Computed values

ordered MoSe1.5Te0.5 (space group #12), two-dimensional (2D) nanosheet, layer count 2
functional: r2SCAN+D3(BJ)
effective mass of electrons: 0.65 m0